Computed values

We ran r²SCAN on K5Bi2F12 (C2/m) and found that its states at the Fermi level per eV per atom of its element (Bi 6s) is 0.57, its states at the Fermi level per eV per atom of its element (Bi 6p) is 0.003 and its states at the Fermi level per eV per atom of its element (F 2p) is 0.24.
We ran r²SCAN on SrPtAl₂Ge (I4mm, no. 107) and found that its states at the Fermi level per eV per atom of its element (Sr 4d) is 0.25, its states at the Fermi level per eV per atom of its element (Pt 5d) is 0.18, its states at the Fermi level per eV per atom of its element (Al 3p) is 0.22, its states at the Fermi level per eV per atom of its element (Ge 4s) is 0.013 and its states at the Fermi level per eV per atom of its element (Ge 4p) is 0.31.
When HfBeB (P6̄m2, no. 187) is calculated with r²SCAN, the states at the Fermi level per eV per atom of its element (Hf 5d) is 0.57 and the states at the Fermi level per eV per atom of its element (B 2p) is 0.18.
We ran r²SCAN on Ce₂UNpN₄ (P2/m, no. 10) and found that its states at the Fermi level per eV per atom of its element (N 2p) is 0.022.
When Rb2MnAlSe4 (Fddd) is calculated with r2SCAN+rVV10, the states at the Fermi level per eV per atom of its element (Mn 3d) is 0.51, the states at the Fermi level per eV per atom of its element (Al 3p) is 0.010 and the states at the Fermi level per eV per atom of its element (Se 4p) is 0.41.
When La₄Ge₂Sb (I4̄2d, no. 122) is calculated with r²SCAN, the states at the Fermi level per eV per atom of its element (La 5d) is 1.22, the states at the Fermi level per eV per atom of its element (La 4f) is 0.094, the states at the Fermi level per eV per atom of its element (Ge 4s) is 0.009, the states at the Fermi level per eV per atom of its element (Ge 4p) is 0.14, the states at the Fermi level per eV per atom of its element (Sb 5s) is 0.009 and the states at the Fermi level per eV per atom of its element (Sb 5p) is 0.091.
We ran r²SCAN on Ba8Mg2In (C2/m) and found that its states at the Fermi level per eV per atom of its element (Ba 5d) is 0.68, its states at the Fermi level per eV per atom of its element (In 5s) is 0.020 and its states at the Fermi level per eV per atom of its element (In 5p) is 0.47.
We ran r²SCAN on MgCu4Sn-type PrMgNi₄ and found that its states at the Fermi level per eV per atom of its element (Pr 5d) is 0.24 and its states at the Fermi level per eV per atom of its element (Ni 3d) is 0.65.
We ran r²SCAN on La₂Mg₄RuPt (Amm2, no. 38) and found that its states at the Fermi level per eV per atom of its element (La 5d) is 1.01, its states at the Fermi level per eV per atom of its element (La 4f) is 0.12, its states at the Fermi level per eV per atom of its element (Ru 4d) is 0.64 and its states at the Fermi level per eV per atom of its element (Pt 5d) is 0.16.
When Rh₂Bi₅ (C2/c, no. 15) is calculated with r2SCAN+rVV10, the states at the Fermi level per eV per atom of its element (Rh 4d) is 0.58, the states at the Fermi level per eV per atom of its element (Bi 6s) is 0.054 and the states at the Fermi level per eV per atom of its element (Bi 6p) is 0.40.
When Ag3ZnGa7 (C2/m) is calculated with r²SCAN, the states at the Fermi level per eV per atom of its element (Ag 4d) is 0.062, the states at the Fermi level per eV per atom of its element (Zn 3d) is 0.016, the states at the Fermi level per eV per atom of its element (Ga 4s) is 0.089 and the states at the Fermi level per eV per atom of its element (Ga 4p) is 0.32.
When Y₆CN₂ (C2/m, no. 12) is calculated with r2SCAN+rVV10, the states at the Fermi level per eV per atom of its element (Y 4d) is 0.63, the states at the Fermi level per eV per atom of its element (C 2p) is 0.12 and the states at the Fermi level per eV per atom of its element (N 2p) is 0.049.
We ran r2SCAN+rVV10 on BaCa₂Ir (Cmcm, no. 63) and found that its states at the Fermi level per eV per atom of its element (Ba 5d) is 0.79, its states at the Fermi level per eV per atom of its element (Ca 3d) is 0.30 and its states at the Fermi level per eV per atom of its element (Ir 5d) is 0.27.
We ran r²SCAN on Sc₆Ru₅ (Immm, no. 71) and found that its states at the Fermi level per eV per atom of its element (Sc 3d) is 0.46 and its states at the Fermi level per eV per atom of its element (Ru 4d) is 0.43.
We ran r2SCAN+rVV10 on Th₄GeAsS₂ (P2/m, no. 10) and found that its states at the Fermi level per eV per atom of its element (Th 6d) is 0.61, its states at the Fermi level per eV per atom of its element (Th 5f) is 0.38, its states at the Fermi level per eV per atom of its element (Ge 4s) is 0.002, its states at the Fermi level per eV per atom of its element (Ge 4p) is 0.13, its states at the Fermi level per eV per atom of its element (As 4s) is 0.002 and its states at the Fermi level per eV per atom of its element (As 4p) is 0.067.
We ran r²SCAN on ScRh₄B₄ (P4₂/nmc, no. 137) and found that its states at the Fermi level per eV per atom of its element (Sc 3d) is 0.83, its states at the Fermi level per eV per atom of its element (Rh 4d) is 0.53 and its states at the Fermi level per eV per atom of its element (B 2p) is 0.25.
When CaCoAgGe (P4/nmm) is calculated with r²SCAN, the states at the Fermi level per eV per atom of its element (Ca 3d) is 0.44, the states at the Fermi level per eV per atom of its element (Co 3d) is 0.60, the states at the Fermi level per eV per atom of its element (Ag 4d) is 0.034, the states at the Fermi level per eV per atom of its element (Ge 4s) is 0.033 and the states at the Fermi level per eV per atom of its element (Ge 4p) is 0.33.
When BaLa₂Si₆ (P6/mmm, no. 191) is calculated with r²SCAN, the states at the Fermi level per eV per atom of its element (Ba 5d) is 0.44, the states at the Fermi level per eV per atom of its element (La 5d) is 0.58, the states at the Fermi level per eV per atom of its element (La 4f) is 0.22 and the states at the Fermi level per eV per atom of its element (Si 3p) is 0.35.
When Ta₃Mo₈ (C2/m, no. 12) is calculated with r²SCAN, the states at the Fermi level per eV per atom of its element (Ta 5d) is 0.36 and the states at the Fermi level per eV per atom of its element (Mo 4d) is 0.39.
When Fe₂As₃Se (Pm, no. 6) is calculated with r²SCAN, the states at the Fermi level per eV per atom of its element (Fe 3d) is 0.40, the states at the Fermi level per eV per atom of its element (As 4s) is 0.006, the states at the Fermi level per eV per atom of its element (As 4p) is 0.078 and the states at the Fermi level per eV per atom of its element (Se 4p) is 0.082.
We ran r²SCAN on Ca₆PtAu₅ (Cmmm, no. 65) and found that its states at the Fermi level per eV per atom of its element (Ca 3d) is 0.66, its states at the Fermi level per eV per atom of its element (Pt 5d) is 0.12 and its states at the Fermi level per eV per atom of its element (Au 5d) is 0.043.
When Sn₂GeTe₃ (Immm, no. 71) is calculated with r2SCAN+rVV10, the states at the Fermi level per eV per atom of its element (Sn 5s) is 0.00, the states at the Fermi level per eV per atom of its element (Sn 5p) is 0.002, the states at the Fermi level per eV per atom of its element (Ge 4s) is 0.00, the states at the Fermi level per eV per atom of its element (Ge 4p) is 0.021, the states at the Fermi level per eV per atom of its element (Te 5s) is 0.001 and the states at the Fermi level per eV per atom of its element (Te 5p) is 0.001.
We ran r²SCAN on Sr₃Rh₂Zn₄ (C2/m, no. 12) and found that its states at the Fermi level per eV per atom of its element (Sr 4d) is 0.42, its states at the Fermi level per eV per atom of its element (Rh 4d) is 0.41 and its states at the Fermi level per eV per atom of its element (Zn 3d) is 0.009.
When CaRu₂C₂ (Fddd, no. 70) is calculated with r²SCAN, the states at the Fermi level per eV per atom of its element (Ca 3d) is 0.11, the states at the Fermi level per eV per atom of its element (Ru 4d) is 0.23 and the states at the Fermi level per eV per atom of its element (C 2p) is 0.083.